formula	space group	system	theory	result
GaAl2N3	P3m1	(0001) in-plane biaxial strain of -3%	PBE	volume 10.5 Å³/atom
NbW2MoS8	Pmm2	-	PBE	density of states within about 0.4 eV of the Fermi level 0.236 states/eV per atom